According to PBEsol, rutile HfO2 has a unit cell dimension a of 4.811 Å, a c-axis lattice parameter of 3.198 Å, a crystallographic density D_x of 9.444 g/cm^3 and a mean distance to the closest neighbouring atom of 2.076 Å. When HfO2 (tetragonal, P42/nmc) is measured, the density is 10 g/cm³ (high-temperature form).